Calculated properties

compound  space group  case  experimental value  theory  remark  result
B1 zirconium carbide  -  (110) biaxial strain, ε = +2.4%  unstrained ZrC (fcc, Fm-3m): density = 6.56 g/cm³  r2SCAN meta-GGA  -  ρ 6.317 g/cm^3; average nearest-neighbour interatomic distance 2.372 angstrom; distance from carbon to the closest atom in its first coordination shell 2.372 angstrom; maximum distance from C to its first-shell neighbors 2.413 angstrom; out-of-plane strain normal to (110) -1.131 %
Heusler Co2MnGa  Fm-3m  +1.5% uniaxial strain along [110]  -  GGA-PBE  -  ρ 8.572 g/cm^3; average nearest-neighbour interatomic distance 2.470 angstrom; distance from gallium to the closest atom in its first coordination shell 2.471 angstrom; maximum distance from Ga to its first-shell neighbors 2.490 angstrom; average strain perpendicular to the loading direction -0.423 %
B2 PtMn  Pm-3m  -  -  GGA-PBEsol  not the ground state  ρ 14.25 g/cm^3; average nearest-neighbour interatomic distance 2.665 angstrom; a 3.077 angstrom; average nearest-neighbor distance at the 8-coordinate Pt site 2.665 angstrom
akimotoite (magnesium metasilicate)  -  -  density = 3.795 g/cm³ (ilmenite structure, 298 K), a = 4.728, c = 13.559 Å (ilmenite type)  GGA-PBE  -  ρ 3.679 g/cm^3; average nearest-neighbour interatomic distance 1.830 angstrom; a 4.783 angstrom; cell length c 13.72 angstrom; average nearest-neighbor distance at the 6-coordinate Si site 1.815 angstrom